{"formula": "CH₃C(CH)N adsorbed on CoSi₂(110) exposing both Co and Si atoms", "xc": "rev-vdW-DF2", "d_min(C–Si), adsorbate C to surface Si [Å]": 1.96, "d_min(C–Co), adsorbate C to surface Co [Å]": 2.01, "d_min(N–Si), adsorbate N to surface Si [Å]": 1.81, "C–H bond distance in the adsorbate [Å]": 1.10, "length of the longest C-C bond within the adsorbed species [Å]": 1.50, "C–N bond distance in the adsorbate [Å]": 1.34}
{"formula": "Ni(CH2CHCH2)Cp adsorbed on Ni/Si-terminated NiSi(111) precovered with 4.3 I per nm²", "case": "1.16 nm² of surface per periodic cell", "xc": "rev-vdW-DF2", "d_min(C–Si), adsorbate C to surface Si [Å]": 1.91, "maximum Ni-C bond length within the adsorbate [Å]": 2.16, "length of the longest C-C bond within the adsorbed species [Å]": 1.50}
{"formula": "CH₃C(O)CHCCH₂ adsorbed on Si-terminated IrSi(011) (axes b < a < c) precovered with 15.3 Si per nm²", "case": "1.57 nm² of surface per periodic cell", "xc": "rev-vdW-DF2", "remark": "the surface itself rearranges; the layer is metastable", "d_min(C–Si), adsorbate C to surface Si [Å]": 1.93, "d_min(O–Si), adsorbate O to surface Si [Å]": 1.69, "length of the longest C-C bond within the adsorbed species [Å]": 1.52, "C–O bond distance in the adsorbate [Å]": 1.48}
{"formula": "CH/Si-terminated Mo₃Si(110) with an C precoverage of 11.1 nm⁻²", "case": "1.35 nm² of surface per periodic cell", "xc": "rev-vdW-DF2", "remark": "the surface itself rearranges; the layer rearranges into a lower form than its reference; an adsorbed state may be short-lived; may include a further rebuilding of the surface", "d_min(C–Si), adsorbate C to surface Si [Å]": 1.80, "d_min(C–Mo), adsorbate C to surface Mo [Å]": 2.17, "C–H bond distance in the adsorbate [Å]": 1.09}
{"formula": "C/WSi₂(112) (tetragonal, Si termination, F precoverage 4.8 nm⁻²)", "case": "1.24 nm² of surface per periodic cell", "xc": "rev-vdW-DF2", "remark": "the surface itself rearranges", "d_min(C–Si), adsorbate C to surface Si [Å]": 1.82, "d_min(C–W), adsorbate C to surface W [Å]": 2.04}